Simulation summary

compound  space group  method  result
MoCu3  P-1  DFT-r2SCAN  formation energy with respect to competing phases 52 meV atom⁻¹; cohesive energy of the solid 4.28 eV/atom; density of states at the Fermi energy 0.38 per eV per atom
Ti2RuO5  Pmn2_1  r2SCAN+U  formation energy with respect to competing phases 63 meV atom⁻¹
Mg3V2O5  R-3m  r2SCAN+U  formation energy with respect to competing phases 4 meV atom⁻¹
CoZn  P2_1/m  DFT-r2SCAN  formation energy with respect to competing phases 67 meV atom⁻¹; density of states at the Fermi energy 0.49 per eV per atom
LaFe4Al8  P1  DFT-r2SCAN  formation energy with respect to competing phases 22 meV atom⁻¹; cohesive energy of the solid 4.26 eV/atom; density of states at the Fermi energy 0.47 per eV per atom
Mn2CuGa  P4/mmm  DFT-r2SCAN  formation energy with respect to competing phases 43 meV atom⁻¹; density of states at the Fermi energy 0.41 per eV per atom
ZrSi2N4  R-3  DFT-r2SCAN  formation energy with respect to competing phases 84 meV atom⁻¹
MnRhAl2  P4/mmm  DFT-r2SCAN  formation energy with respect to competing phases 35 meV atom⁻¹; density of states at the Fermi energy 0.32 per eV per atom
Tl3CdNi4O14  R-3m  DFT-r2SCAN  formation energy with respect to competing phases 36 meV atom⁻¹; density of states at the Fermi energy 0.35 per eV per atom
Mn2Ti3N5  P4/mmm  DFT-r2SCAN  formation energy with respect to competing phases 5 meV atom⁻¹; density of states at the Fermi energy 0.39 per eV per atom
CuNi2PtO5  P2/m  r2SCAN+U  formation energy with respect to competing phases 31 meV atom⁻¹
Sc3ZrN  P6_3/mmc  DFT-r2SCAN  formation energy with respect to competing phases 20 meV atom⁻¹; cohesive energy of the solid 5.38 eV/atom
NbPO5  C222_1  DFT-r2SCAN  formation energy with respect to competing phases 245 meV atom⁻¹
Fe6TeO12  R-3  DFT-r2SCAN  formation energy with respect to competing phases 85 meV atom⁻¹
Sr3Tm2Si5  P21/m  DFT-r2SCAN  formation energy with respect to competing phases 55 meV atom⁻¹; density of states at the Fermi energy 0.38 per eV per atom
MnPdGa  I4mm  DFT-r2SCAN  formation energy with respect to competing phases 67 meV atom⁻¹; density of states at the Fermi energy 0.26 per eV per atom